Relaxed structures from a DFT study of an adatom of Ti on free-standing monolayer WSe2 (2H) under 2% biaxial tension

They can include metastable forms and reference structures, such as a clean host or a free molecule. Learned potentials proposed many of the starting structures, and made any amorphous part.

A slab (Se72TiW36, charge +2, net moment 2 μB), relaxed in r2SCAN+rVV10:
109
Lattice="20.191 0 0 -10.0955 17.4859 0 0 0 19" pbc="T T F"
Se 0 1.946 7.139
Se 3.373 1.947 7.099
Se 6.731 1.947 7.08
Se 10.096 1.946 7.069
Se 13.461 1.948 7.08
Se 16.82 1.947 7.099
Se -1.689 4.851 7.093
Se 1.69 4.851 7.094
Se 5.053 4.855 7.08
Se 8.415 4.857 7.068
Se 11.777 4.858 7.068
Se 15.139 4.855 7.08
Se -3.368 7.769 7.07
Se 0 7.762 7.075
Se 3.369 7.769 7.07
Se 6.734 7.769 7.068
Se 10.096 7.769 7.068
Se 13.457 7.77 7.069
Se -5.051 10.684 7.07
Se -1.684 10.684 7.065
Se 1.685 10.684 7.065
Se 5.051 10.684 7.07
Se 8.417 10.682 7.08
Se 11.774 10.682 7.08
Se -6.738 13.598 7.094
Se -3.372 13.604 7.075
Se 0 13.602 7.065
Se 3.373 13.604 7.075
Se 6.739 13.597 7.093
Se 10.096 13.591 7.098
Se -8.41 16.512 7.138
Se -5.049 16.523 7.094
Se -1.682 16.518 7.07
Se 1.684 16.518 7.07
Se 5.051 16.523 7.095
Se 8.411 16.513 7.139
W 6.742 0.005 8.725
W 10.096 0.003 8.713
W 13.451 0.005 8.725
W 5.059 2.92 8.737
W 8.418 2.919 8.716
W 11.774 2.919 8.716
W 15.133 2.921 8.737
W 0 5.826 8.731
W 3.375 5.835 8.725
W 6.738 5.83 8.716
W 10.096 5.828 8.712
W 13.454 5.83 8.716
W 16.816 5.836 8.725
W -1.685 8.742 8.712
W 1.685 8.742 8.712
W 5.051 8.741 8.713
W 8.415 8.736 8.716
W 11.776 8.736 8.716
W 15.14 8.741 8.713
W 6.729 11.645 8.725
W 10.096 11.644 8.737
W 13.462 11.645 8.725
W -3.366 11.656 8.712
W 0 11.657 8.707
W 3.367 11.655 8.712
W -5.049 14.572 8.731
W -1.682 14.573 8.712
W 1.682 14.573 8.712
W 5.05 14.572 8.732
W 0.002 -0.001 8.776
W 3.393 0.022 8.758
W 16.799 0.022 8.758
W 1.716 2.926 8.758
W 18.476 2.927 8.758
W 8.419 14.536 8.758
W 11.773 14.537 8.757
Se 6.752 1.948 10.37
Se 10.096 1.945 10.36
Se 13.441 1.948 10.37
Se 0 2.008 10.384
Se 3.4 1.962 10.4
Se 16.792 1.963 10.4
Se -1.698 4.891 10.38
Se 1.699 4.89 10.38
Se 5.063 4.872 10.37
Se 8.419 4.86 10.361
Se 11.773 4.86 10.361
Se 15.129 4.873 10.37
Se -3.369 7.782 10.361
Se 0 7.781 10.36
Se 3.369 7.782 10.361
Se 6.732 7.77 10.36
Se 10.095 7.764 10.361
Se 13.459 7.771 10.36
Se -5.04 10.677 10.361
Se -1.68 10.687 10.353
Se 1.681 10.687 10.353
Se 5.04 10.677 10.361
Se 8.407 10.665 10.37
Se 11.784 10.665 10.37
Se -6.709 13.57 10.379
Se -3.356 13.595 10.36
Se 0 13.597 10.353
Se 3.356 13.595 10.36
Se 6.71 13.569 10.381
Se 10.096 13.561 10.4
Se -8.354 16.48 10.383
Se -5.011 16.511 10.38
Se -1.671 16.512 10.361
Se 1.672 16.512 10.361
Se 5.012 16.511 10.379
Se 8.356 16.48 10.383
Ti -10.095 17.484 11.935

A slab (Se72TiW36), relaxed in r2SCAN+rVV10:
109
Lattice="20.191 0 0 -10.0955 17.4859 0 0 0 19" pbc="T T F"
Se 3.364 1.943 7.122
Se 6.731 1.941 7.124
Se 10.096 1.941 7.124
Se 13.463 1.943 7.123
Se -0.001 1.983 7.103
Se 16.828 1.983 7.103
Se -1.682 4.868 7.125
Se 1.693 4.856 7.128
Se 5.051 4.861 7.123
Se 8.414 4.862 7.122
Se 11.776 4.861 7.123
Se 15.134 4.856 7.128
Se -3.367 7.773 7.128
Se 0.003 7.773 7.128
Se 3.37 7.778 7.127
Se 6.734 7.782 7.133
Se 10.093 7.782 7.133
Se 13.457 7.778 7.127
Se -5.05 10.688 7.137
Se -1.682 10.685 7.129
Se 1.686 10.688 7.137
Se 5.056 10.703 7.148
Se 11.772 10.703 7.148
Se -6.737 13.595 7.148
Se -3.365 13.597 7.131
Se 0.001 13.597 7.131
Se 3.373 13.595 7.148
Se -8.388 16.464 7.118
Se -5.044 16.508 7.131
Se -1.682 16.512 7.127
Se 1.68 16.508 7.131
Se 5.024 16.464 7.118
Se 8.414 10.705 7.154
Se 8.414 16.487 7.198
Se 6.807 13.664 7.276
Se 10.02 13.664 7.276
W 0.03 0.044 8.712
W 16.797 0.044 8.712
W 3.364 0 8.764
W 6.733 -0.001 8.769
W 10.094 -0.001 8.769
W 13.463 0 8.764
W -1.682 2.934 8.765
W 1.691 2.913 8.768
W 5.049 2.917 8.764
W 8.414 2.917 8.764
W 11.778 2.917 8.764
W 15.136 2.913 8.768
W -3.367 5.829 8.769
W 0.003 5.829 8.769
W 3.372 5.834 8.768
W 6.733 5.83 8.767
W 10.095 5.83 8.767
W 13.455 5.834 8.768
W -5.048 8.741 8.773
W -1.682 8.741 8.77
W 1.685 8.741 8.773
W 5.046 8.744 8.777
W 8.414 8.749 8.782
W 11.781 8.744 8.777
W 6.729 11.638 8.811
W 10.098 11.638 8.811
W -6.724 11.657 8.789
W -3.361 11.655 8.774
W -0.003 11.655 8.775
W 3.36 11.657 8.789
W -8.384 14.57 8.819
W -5.042 14.566 8.778
W -1.682 14.571 8.771
W 1.678 14.566 8.778
W 5.02 14.569 8.819
W 8.413 14.698 9.032
Se 3.378 1.94 10.407
Se 6.733 1.945 10.406
Se 10.094 1.945 10.406
Se 13.449 1.94 10.407
Se -1.682 4.871 10.412
Se 1.693 4.862 10.407
Se 5.052 4.857 10.409
Se 8.414 4.857 10.409
Se 11.775 4.857 10.409
Se 15.134 4.862 10.407
Se -3.365 7.77 10.412
Se 0.001 7.77 10.412
Se 3.366 7.77 10.416
Se 6.73 7.767 10.416
Se 10.097 7.767 10.416
Se 13.461 7.77 10.415
Se -5.037 10.679 10.421
Se -1.682 10.681 10.416
Se 1.674 10.679 10.421
Se 5.031 10.67 10.436
Se 11.796 10.67 10.436
Se -6.697 13.593 10.444
Se -3.357 13.598 10.417
Se -0.007 13.598 10.417
Se 3.333 13.593 10.444
Se -8.435 16.535 10.411
Se -5.05 16.518 10.412
Se -1.682 16.515 10.412
Se 1.686 16.518 10.412
Se 5.071 16.534 10.411
Se 0.001 1.978 10.453
Se 16.827 1.978 10.453
Se 8.414 10.67 10.451
Se 6.649 13.549 10.479
Se 10.178 13.549 10.479
Ti 18.509 0.004 10.707
Se 8.414 15.559 11.897

A slab (Se72TiW36, net moment 2 μB), relaxed in r2SCAN+rVV10:
109
Lattice="20.191 0 0 -10.0955 17.4859 0 0 0 19" pbc="T T F"
Se 3.377 1.949 7.083
Se 6.734 1.946 7.08
Se 10.096 1.945 7.07
Se 13.458 1.946 7.08
Se 16.815 1.949 7.082
Se -1.686 4.854 7.089
Se 1.687 4.854 7.089
Se 5.053 4.858 7.08
Se 8.415 4.858 7.07
Se 11.777 4.858 7.07
Se 15.14 4.858 7.08
Se -3.366 7.773 7.071
Se 0.001 7.768 7.077
Se 3.367 7.773 7.071
Se 6.733 7.77 7.07
Se 10.096 7.769 7.07
Se 13.459 7.77 7.07
Se -5.046 10.684 7.071
Se -1.682 10.686 7.07
Se 1.683 10.686 7.07
Se 5.047 10.684 7.07
Se 8.415 10.682 7.08
Se 11.777 10.682 7.08
Se -6.735 13.599 7.089
Se -3.367 13.602 7.078
Se 0 13.6 7.07
Se 3.368 13.601 7.077
Se 6.735 13.598 7.089
Se 10.096 13.587 7.082
Se -5.048 16.519 7.089
Se -1.68 16.514 7.071
Se 1.681 16.514 7.071
Se 5.049 16.519 7.089
Se 0.001 1.925 7.157
Se -8.428 16.524 7.157
Se 8.429 16.523 7.157
W 3.401 0.039 8.742
W 6.744 0 8.719
W 10.096 0.002 8.711
W 13.448 0 8.718
W 16.791 0.038 8.741
W 1.734 2.926 8.742
W 5.054 2.917 8.728
W 8.42 2.919 8.714
W 11.772 2.919 8.714
W 15.138 2.917 8.727
W 18.458 2.926 8.742
W -3.371 5.84 8.718
W 0.001 5.832 8.726
W 3.372 5.84 8.718
W 6.738 5.831 8.714
W 10.096 5.829 8.712
W 13.454 5.831 8.714
W -1.684 8.746 8.713
W 1.685 8.746 8.713
W 5.05 8.742 8.711
W 8.415 8.735 8.714
W 11.777 8.735 8.714
W 15.142 8.742 8.712
W -6.723 11.646 8.719
W 6.724 11.646 8.718
W -3.363 11.654 8.713
W 0.001 11.657 8.711
W 3.364 11.654 8.712
W 10.096 11.651 8.728
W 8.428 14.522 8.742
W 11.763 14.523 8.742
W -5.045 14.57 8.726
W -1.679 14.571 8.713
W 1.68 14.571 8.713
W 5.046 14.57 8.726
W 0 0 8.825
Se 6.747 1.946 10.358
Se 10.096 1.944 10.354
Se 13.445 1.946 10.358
Se 0.001 2.045 10.397
Se 3.397 1.961 10.395
Se 16.795 1.961 10.394
Se -1.697 4.885 10.367
Se 1.698 4.885 10.367
Se 5.059 4.87 10.358
Se 8.418 4.859 10.355
Se 11.775 4.859 10.355
Se 15.133 4.87 10.358
Se -3.367 7.781 10.356
Se 0.001 7.782 10.356
Se 3.369 7.781 10.356
Se 6.732 7.771 10.354
Se 10.096 7.767 10.355
Se 13.46 7.771 10.354
Se -5.041 10.678 10.356
Se -1.68 10.687 10.353
Se 1.682 10.687 10.353
Se 5.042 10.679 10.356
Se 8.408 10.67 10.358
Se 11.784 10.67 10.358
Se -6.714 13.573 10.367
Se -3.356 13.595 10.356
Se 0.001 13.598 10.353
Se 3.357 13.595 10.355
Se 6.714 13.573 10.366
Se 10.096 13.564 10.394
Se -8.325 16.464 10.396
Se -5.016 16.514 10.367
Se -1.673 16.512 10.356
Se 1.674 16.512 10.356
Se 5.017 16.513 10.366
Se 8.326 16.464 10.393
Ti 10.093 17.484 11.93

A slab (Se72TiW36, charge +1, net moment 3 μB), relaxed in r2SCAN+rVV10:
109
Lattice="20.191 0 0 -10.0955 17.4859 0 0 0 19" pbc="T T F"
Se 6.73 1.946 7.048
Se 10.096 1.945 7.039
Se 13.461 1.946 7.048
Se 5.051 4.855 7.049
Se 8.415 4.858 7.038
Se 11.778 4.858 7.038
Se 15.141 4.855 7.049
Se -3.366 7.77 7.04
Se 0.001 7.764 7.046
Se 3.367 7.77 7.04
Se 6.733 7.77 7.039
Se 10.096 7.77 7.038
Se 13.459 7.77 7.039
Se -5.049 10.685 7.04
Se -1.683 10.685 7.038
Se 1.684 10.685 7.038
Se 5.05 10.685 7.04
Se 8.417 10.684 7.048
Se 11.775 10.684 7.048
Se -3.371 13.604 7.046
Se 0 13.601 7.038
Se 3.372 13.604 7.046
Se -1.683 16.517 7.04
Se 1.684 16.516 7.04
Se 0.001 1.921 7.125
Se 3.372 1.947 7.063
Se 16.821 1.946 7.063
Se -1.685 4.849 7.061
Se 1.686 4.849 7.061
Se -6.738 13.602 7.061
Se 6.739 13.602 7.061
Se 10.096 13.594 7.063
Se -8.431 16.526 7.124
Se -5.053 16.521 7.061
Se 5.054 16.521 7.061
Se 8.432 16.525 7.124
W 3.389 0.027 8.72
W 6.74 0.003 8.691
W 10.096 0.002 8.682
W 13.452 0.003 8.691
W 16.802 0.027 8.72
W 1.718 2.921 8.721
W 5.056 2.919 8.702
W 8.417 2.918 8.685
W 11.774 2.918 8.685
W 15.136 2.918 8.702
W 18.474 2.921 8.721
W 0.001 5.827 8.7
W 3.373 5.835 8.692
W 6.736 5.83 8.685
W 10.096 5.829 8.682
W 13.456 5.83 8.685
W 16.819 5.835 8.692
W -1.684 8.743 8.683
W 1.685 8.743 8.683
W 5.05 8.742 8.682
W 8.415 8.738 8.685
W 11.777 8.738 8.685
W 15.142 8.742 8.682
W 6.729 11.648 8.691
W 10.096 11.648 8.702
W 13.463 11.648 8.691
W -3.365 11.656 8.683
W 0.001 11.657 8.68
W 3.366 11.656 8.683
W 8.424 14.538 8.72
W 11.768 14.538 8.721
W -5.048 14.572 8.7
W -1.681 14.573 8.683
W 1.682 14.573 8.683
W 5.049 14.572 8.7
W 0 0 8.796
Se 6.747 1.947 10.335
Se 10.096 1.944 10.327
Se 13.445 1.947 10.335
Se -1.697 4.884 10.345
Se 1.698 4.884 10.345
Se 5.06 4.869 10.335
Se 8.418 4.86 10.328
Se 11.774 4.86 10.328
Se 15.132 4.869 10.335
Se -3.368 7.78 10.329
Se 0.001 7.781 10.329
Se 3.369 7.78 10.329
Se 6.732 7.771 10.327
Se 10.096 7.767 10.328
Se 13.46 7.771 10.327
Se -5.042 10.679 10.328
Se -1.68 10.687 10.324
Se 1.682 10.687 10.324
Se 5.043 10.679 10.328
Se 8.409 10.67 10.335
Se 11.783 10.67 10.335
Se -6.714 13.574 10.345
Se -3.357 13.596 10.329
Se 0 13.598 10.324
Se 3.358 13.596 10.329
Se 6.715 13.574 10.345
Se -5.017 16.514 10.345
Se -1.673 16.513 10.328
Se 1.674 16.513 10.328
Se 5.017 16.513 10.344
Se 0 2.032 10.384
Se 3.395 1.96 10.369
Se 16.797 1.959 10.369
Se 10.096 13.567 10.369
Se -8.335 16.47 10.383
Se 8.337 16.47 10.38
Ti 10.094 17.482 11.962

A slab (Se72TiW36, charge +1, net moment 1 μB), relaxed in r2SCAN+rVV10:
109
Lattice="20.191 0 0 -10.0955 17.4859 0 0 0 19" pbc="T T F"
Se 3.364 1.942 7.119
Se 6.731 1.94 7.115
Se 10.096 1.94 7.115
Se 13.463 1.942 7.119
Se 0.006 1.963 7.108
Se 16.821 1.963 7.108
Se -1.682 4.86 7.118
Se 1.693 4.855 7.116
Se 5.052 4.858 7.111
Se 8.414 4.857 7.11
Se 11.775 4.858 7.111
Se 15.134 4.855 7.116
Se -3.368 7.773 7.113
Se 0.004 7.773 7.113
Se 3.37 7.776 7.112
Se 6.734 7.775 7.116
Se 10.094 7.775 7.116
Se 13.457 7.776 7.112
Se -5.052 10.691 7.122
Se -1.682 10.688 7.116
Se 1.688 10.691 7.122
Se 5.055 10.699 7.132
Se 8.414 10.693 7.133
Se 11.772 10.699 7.132
Se -6.747 13.604 7.139
Se -3.369 13.603 7.122
Se 0.005 13.603 7.122
Se 3.383 13.604 7.139
Se -8.415 16.489 7.127
Se -5.051 16.512 7.125
Se -1.682 16.515 7.12
Se 1.687 16.513 7.125
Se 5.051 16.489 7.127
Se 8.414 16.477 7.163
Se 6.806 13.651 7.253
Se 10.021 13.651 7.253
W 16.856 0.033 8.725
W 20.163 0.033 8.725
W 3.357 0.001 8.763
W 6.729 0.001 8.763
W 10.098 0.001 8.764
W 13.47 0.001 8.763
W -1.682 2.922 8.765
W 1.696 2.919 8.765
W 5.051 2.916 8.758
W 8.414 2.916 8.756
W 11.777 2.916 8.758
W 15.132 2.919 8.765
W 0.005 5.829 8.758
W 3.373 5.833 8.756
W 6.733 5.827 8.755
W 10.094 5.827 8.755
W 13.454 5.833 8.756
W 16.822 5.829 8.758
W -1.682 8.742 8.756
W 1.686 8.742 8.758
W 5.048 8.74 8.761
W 8.414 8.741 8.766
W 11.779 8.74 8.761
W 15.141 8.742 8.758
W 6.735 11.63 8.795
W 10.092 11.63 8.795
W -6.728 11.658 8.775
W -3.364 11.657 8.762
W 0 11.657 8.762
W 3.364 11.658 8.775
W -8.406 14.569 8.812
W -5.049 14.571 8.771
W -1.682 14.573 8.763
W 1.686 14.571 8.771
W 5.042 14.569 8.812
W 8.413 14.68 8.997
Se 3.382 1.943 10.405
Se 6.734 1.946 10.401
Se 10.093 1.946 10.401
Se 13.446 1.943 10.405
Se 0.008 1.991 10.448
Se 16.819 1.991 10.449
Se -1.682 4.873 10.403
Se 1.696 4.872 10.4
Se 5.054 4.859 10.4
Se 8.414 4.856 10.399
Se 11.774 4.859 10.4
Se 15.132 4.872 10.4
Se -3.366 7.773 10.399
Se 0.002 7.773 10.399
Se 3.367 7.771 10.402
Se 6.73 7.763 10.403
Se 10.097 7.763 10.403
Se 13.46 7.771 10.402
Se -5.04 10.681 10.407
Se -1.682 10.683 10.402
Se 1.677 10.681 10.407
Se 5.034 10.666 10.42
Se 8.414 10.658 10.438
Se 11.794 10.666 10.42
Se -6.708 13.594 10.432
Se -3.36 13.599 10.407
Se -0.003 13.599 10.407
Se 3.344 13.594 10.432
Se -8.448 16.532 10.405
Se -5.052 16.518 10.409
Se -1.682 16.516 10.406
Se 1.688 16.518 10.409
Se 5.084 16.532 10.405
Se 6.662 13.535 10.465
Se 10.165 13.535 10.465
Ti 18.509 0.071 10.828
Se 8.413 15.571 11.892

A slab (Se72TiW36, charge +1, net moment 3 μB), relaxed in r2SCAN+rVV10:
109
Lattice="20.191 0 0 -10.0955 17.4859 0 0 0 19" pbc="T T F"
Se 0.017 1.953 6.943
Se 3.372 1.95 6.95
Se 16.81 1.953 6.944
Se -1.683 4.875 6.933
Se -3.368 7.773 6.95
Se 0.003 7.773 6.95
Se -5.048 10.685 6.949
Se -1.682 10.686 6.948
Se 1.683 10.685 6.95
Se 11.777 10.682 6.949
Se -6.728 13.596 6.947
Se -3.363 13.6 6.948
Se 0.001 13.6 6.948
Se 3.365 13.597 6.949
Se 6.733 13.592 6.949
Se 10.094 13.591 6.949
Se -8.396 16.505 6.931
Se -5.044 16.516 6.949
Se -1.682 16.515 6.949
Se 1.68 16.516 6.95
Se 5.033 16.506 6.933
Se 8.414 16.497 6.942
Se 6.733 1.945 6.951
Se 10.094 1.945 6.952
Se 13.454 1.95 6.951
Se 1.691 4.859 6.952
Se 5.051 4.859 6.953
Se 8.413 4.859 6.952
Se 11.775 4.859 6.954
Se 15.134 4.859 6.952
Se 3.368 7.772 6.951
Se 6.732 7.77 6.952
Se 10.094 7.77 6.952
Se 13.458 7.772 6.951
Se 5.048 10.683 6.951
Se 8.413 10.682 6.951
W 3.366 0.002 8.589
W 6.732 0.002 8.593
W 10.094 0.002 8.594
W 13.462 0.002 8.591
W -1.681 2.937 8.562
W 1.702 2.924 8.599
W 5.053 2.915 8.596
W 8.413 2.916 8.596
W 11.773 2.915 8.598
W 15.125 2.925 8.601
W -3.367 5.828 8.591
W 0.001 5.828 8.591
W 3.369 5.832 8.597
W 6.733 5.83 8.596
W 10.094 5.829 8.597
W 13.457 5.832 8.597
W -1.683 8.743 8.591
W 1.685 8.743 8.594
W 5.05 8.742 8.595
W 8.413 8.741 8.596
W 11.776 8.742 8.594
W 15.14 8.743 8.593
W -6.731 11.655 8.592
W -3.365 11.657 8.591
W 0.001 11.657 8.592
W 3.366 11.656 8.593
W 6.73 11.652 8.595
W 10.097 11.651 8.594
W -8.412 14.57 8.588
W -5.047 14.571 8.59
W -1.682 14.572 8.592
W 1.683 14.572 8.591
W 5.049 14.571 8.589
W 8.414 14.552 8.598
W -10.075 17.474 8.56
W 6.713 17.475 8.561
Se -0.013 1.934 10.208
Se 3.378 1.941 10.239
Se 6.734 1.942 10.238
Se 10.092 1.942 10.239
Se 13.449 1.942 10.24
Se 16.841 1.935 10.207
Se -1.683 4.86 10.229
Se 1.688 4.867 10.239
Se 5.052 4.859 10.24
Se 8.413 4.858 10.24
Se 11.774 4.859 10.24
Se 15.138 4.868 10.24
Se -3.366 7.773 10.234
Se 0 7.773 10.234
Se 3.367 7.775 10.238
Se 6.731 7.771 10.239
Se 10.095 7.772 10.239
Se 13.459 7.776 10.239
Se -5.047 10.687 10.235
Se -1.682 10.686 10.234
Se 1.682 10.686 10.236
Se 5.046 10.683 10.237
Se 8.413 10.682 10.238
Se 11.78 10.683 10.237
Se -6.729 13.598 10.232
Se -3.365 13.6 10.233
Se 0.001 13.601 10.234
Se 3.365 13.6 10.233
Se 6.725 13.59 10.237
Se 10.104 13.59 10.236
Se -8.409 16.512 10.227
Se -5.047 16.514 10.232
Se -1.683 16.513 10.236
Se 1.682 16.515 10.234
Se 5.047 16.513 10.227
Se 8.414 16.531 10.207
Ti 18.506 0.969 12.069

A slab (Se72TiW36, charge +2, net moment 2 μB), relaxed in HSE06:
109
Lattice="20.1177 0 0 -10.0589 17.4225 0 0 0 19" pbc="T T F"
Se 0 1.938 7.128
Se 3.361 1.94 7.087
Se 6.708 1.94 7.07
Se 10.059 1.938 7.061
Se 13.41 1.94 7.071
Se 16.757 1.94 7.087
Se -1.683 4.835 7.083
Se 1.684 4.834 7.083
Se 5.035 4.838 7.071
Se 8.384 4.84 7.06
Se 11.734 4.84 7.06
Se 15.084 4.838 7.071
Se -3.356 7.742 7.062
Se 0 7.735 7.068
Se 3.356 7.742 7.062
Se 6.709 7.741 7.061
Se 10.059 7.74 7.06
Se 13.409 7.741 7.061
Se -5.031 10.644 7.062
Se -1.678 10.645 7.06
Se 1.678 10.645 7.06
Se 5.032 10.644 7.062
Se 8.386 10.642 7.071
Se 11.733 10.642 7.071
Se -6.713 13.546 7.082
Se 6.713 13.546 7.083
Se 10.059 13.54 7.087
Se -3.359 13.553 7.067
Se 0 13.552 7.059
Se 3.359 13.554 7.068
Se -8.38 16.452 7.128
Se -5.029 16.462 7.082
Se -1.675 16.457 7.062
Se 1.676 16.457 7.062
Se 5.03 16.462 7.083
Se 8.38 16.452 7.129
W 3.381 0.021 8.742
W 6.717 0.003 8.712
W 10.059 0.003 8.702
W 13.401 0.004 8.712
W 16.738 0.021 8.743
W 1.709 2.916 8.742
W 5.041 2.909 8.723
W 8.387 2.907 8.705
W 11.731 2.907 8.705
W 15.078 2.909 8.723
W 18.409 2.916 8.743
W 0 5.805 8.718
W 3.362 5.814 8.712
W 6.713 5.808 8.705
W 10.059 5.807 8.702
W 13.406 5.809 8.705
W 16.756 5.814 8.712
W -1.679 8.71 8.702
W 1.679 8.71 8.702
W 5.033 8.709 8.702
W 8.384 8.704 8.705
W 11.734 8.704 8.705
W 15.085 8.709 8.702
W -3.354 11.612 8.702
W 0 11.614 8.699
W 3.354 11.612 8.702
W 6.704 11.602 8.712
W 10.059 11.601 8.723
W 13.414 11.602 8.712
W -5.031 14.519 8.718
W -1.675 14.52 8.702
W 1.675 14.52 8.702
W 5.031 14.519 8.718
W 8.388 14.483 8.742
W 11.731 14.482 8.742
W 0 -0.001 8.763
Se 10.059 1.937 10.345
Se 8.388 4.842 10.345
Se 11.73 4.842 10.345
Se 6.708 7.741 10.345
Se 10.059 7.736 10.346
Se 13.41 7.742 10.345
Se -3.357 7.753 10.346
Se 0 7.752 10.346
Se 3.357 7.753 10.346
Se -5.022 10.637 10.346
Se -1.674 10.647 10.34
Se 1.675 10.647 10.341
Se 5.022 10.637 10.346
Se -3.344 13.545 10.345
Se 0 13.548 10.341
Se 3.344 13.545 10.346
Se -1.665 16.452 10.346
Se 1.665 16.452 10.346
Se 6.726 1.94 10.353
Se 13.392 1.94 10.354
Se 0 2.003 10.363
Se 3.388 1.955 10.382
Se 16.73 1.956 10.382
Se -1.693 4.873 10.363
Se 1.693 4.872 10.363
Se 5.044 4.854 10.353
Se 15.074 4.854 10.353
Se 8.377 10.626 10.353
Se 11.741 10.626 10.353
Se -6.684 13.519 10.362
Se 6.685 13.519 10.363
Se 10.059 13.509 10.382
Se -8.322 16.419 10.362
Se 8.324 16.419 10.364
Se -4.992 16.451 10.362
Se 4.992 16.451 10.363
Ti 0.002 -0.001 11.941

A slab (Se72TiW36, charge +1, net moment 3 μB), relaxed in HSE06:
109
Lattice="20.1177 0 0 -10.0589 17.4225 0 0 0 19" pbc="T T F"
Se 3.359 1.939 7.036
Se 6.706 1.939 7.024
Se 10.059 1.937 7.016
Se 13.411 1.939 7.024
Se 16.758 1.939 7.036
Se -1.68 4.832 7.035
Se 1.679 4.832 7.035
Se 5.032 4.838 7.024
Se 8.383 4.84 7.015
Se 11.734 4.84 7.015
Se 15.085 4.838 7.024
Se -3.355 7.742 7.017
Se 0 7.736 7.022
Se 3.354 7.742 7.017
Se 6.708 7.742 7.016
Se 10.059 7.742 7.015
Se 13.41 7.742 7.016
Se -5.031 10.646 7.017
Se -1.678 10.646 7.016
Se 1.677 10.646 7.015
Se 5.03 10.646 7.017
Se 8.385 10.645 7.024
Se 11.732 10.645 7.024
Se 10.059 13.543 7.036
Se -6.714 13.551 7.035
Se -3.359 13.554 7.022
Se 0 13.551 7.015
Se 3.358 13.554 7.022
Se 6.713 13.551 7.035
Se -5.035 16.461 7.035
Se -1.677 16.456 7.017
Se 1.676 16.456 7.017
Se 5.034 16.46 7.035
Se 0 1.914 7.094
Se -8.402 16.465 7.093
Se 8.401 16.465 7.094
W 3.374 0.024 8.689
W 6.714 0.002 8.664
W 10.059 0.002 8.656
W 13.403 0.002 8.664
W 16.743 0.024 8.69
W 1.708 2.91 8.69
W 5.037 2.908 8.673
W 8.386 2.907 8.658
W 11.731 2.907 8.658
W 15.08 2.908 8.673
W 18.41 2.91 8.69
W 0 5.805 8.671
W 3.359 5.813 8.664
W 6.711 5.809 8.658
W 10.059 5.807 8.655
W 13.407 5.809 8.658
W 16.758 5.813 8.664
W -1.678 8.711 8.657
W 1.678 8.711 8.657
W 5.031 8.71 8.656
W 8.383 8.706 8.658
W 11.734 8.706 8.658
W 15.086 8.71 8.656
W -3.354 11.613 8.657
W 0 11.615 8.654
W 3.353 11.613 8.657
W 6.704 11.606 8.664
W 10.058 11.606 8.673
W 13.413 11.606 8.664
W -5.032 14.519 8.671
W -1.676 14.519 8.657
W 1.675 14.519 8.657
W 5.031 14.519 8.671
W 8.392 14.487 8.69
W 11.725 14.488 8.69
W 0 -0.001 8.762
Se 6.721 1.939 10.303
Se 10.059 1.936 10.297
Se 13.397 1.939 10.304
Se 0 2.019 10.343
Se 3.381 1.952 10.333
Se 16.737 1.952 10.333
Se 8.386 4.841 10.297
Se 11.731 4.841 10.297
Se -1.691 4.864 10.312
Se 1.69 4.864 10.312
Se 5.04 4.851 10.303
Se 15.077 4.851 10.304
Se 6.707 7.742 10.297
Se 10.059 7.738 10.297
Se 13.411 7.743 10.297
Se -3.356 7.751 10.298
Se 0 7.75 10.299
Se 3.356 7.751 10.298
Se -5.025 10.64 10.298
Se -1.675 10.647 10.294
Se 1.675 10.647 10.294
Se 5.024 10.64 10.298
Se 8.378 10.632 10.304
Se 11.739 10.632 10.304
Se -6.692 13.526 10.312
Se -3.347 13.547 10.299
Se 0 13.549 10.295
Se 3.346 13.547 10.299
Se 6.691 13.526 10.312
Se 10.059 13.518 10.333
Se -8.31 16.412 10.343
Se 8.31 16.412 10.341
Se -5.002 16.454 10.312
Se -1.669 16.453 10.298
Se 1.668 16.453 10.298
Se 5.001 16.454 10.312
Ti 10.057 17.421 11.985
